## Ru [Fm-3m], P on Ru's site at the intrinsic stacking fault on (111)
r2SCAN (VASP) results
remark: this method missed its lab check; the reference site may not be converged
change in fault energy per 1% of sites, estimated for a dilute random solid solution: 26.3 mJ/m²

## Au [Fm-3m], rhenium on a gold site at a coherent twin boundary (CTB) on (111)
r²SCAN results
remark: this method missed its lab check
change in fault energy per 1% of sites, estimated for a dilute random solid solution: 3.0 mJ/m²

## Ir [Fm-3m], copper on an iridium site at a coherent twin boundary (CTB) on (111)
r²SCAN results
remark: this method missed its lab check
change in fault energy per 1% of sites, estimated for a dilute random solid solution: -6.0 mJ/m²

## Hf [P6_3/mmc], Ti substituting for Hf at the I2 intrinsic stacking fault on (0001)
r²SCAN results
remark: this method missed its lab check
change in fault energy per 1% of sites, estimated for a dilute random solid solution: -0.6 mJ/m²

## Al [Fm-3m], bismuth on an aluminum site at a coherent twin boundary (CTB) on (111)
r2SCAN (VASP) results
remark: this method missed its lab check
change in fault energy per 1% of sites, estimated for a dilute random solid solution: -4.7 mJ/m²

## Ag [Fm-3m], cadmium replacing silver at the intrinsic stacking fault on the (111) plane
r2SCAN (VASP) results
remark: this method missed its lab check; no larger than its uncertainty
change in fault energy per 1% of sites, estimated for a dilute random solid solution: -0.3 mJ/m²

## Zr [P63/mmc], Te on Zr's site at the I2 stacking fault on (0001)
r²SCAN results
remark: this method missed its lab check
change in fault energy per 1% of sites, estimated for a dilute random solid solution: -28.9 mJ/m²

## Cu [Fm-3m], Zn_Cu at the (111) extrinsic stacking fault
r²SCAN results
remark: this method missed its lab check
change in fault energy per 1% of sites, estimated for a dilute random solid solution: -2.5 mJ/m²

## Ti [P6_3/mmc], Fe substituting for Ti at the I2 intrinsic stacking fault on (0001)
r²SCAN results
remark: this method missed its lab check; this method probably overstates the magnetism
change in fault energy per 1% of sites, estimated for a dilute random solid solution: -16.2 mJ/m²

## Rh [Fm-3m], gallium replacing rhodium at the intrinsic stacking fault on the (111) plane
r²SCAN results
remark: this method missed its lab check
change in fault energy per 1% of sites, estimated for a dilute random solid solution: -9.6 mJ/m²

## Pt [Fm-3m], indium replacing platinum at the intrinsic stacking fault on the (111) plane
r²SCAN results
remark: this method missed its lab check
change in fault energy per 1% of sites, estimated for a dilute random solid solution: -7.3 mJ/m²

## Re [P6_3/mmc], Si substituting for Re at the I2 intrinsic stacking fault on (0001)
r²SCAN results
remark: this method missed its lab check; the reference site may not be converged
change in fault energy per 1% of sites, estimated for a dilute random solid solution: 24.1 mJ/m²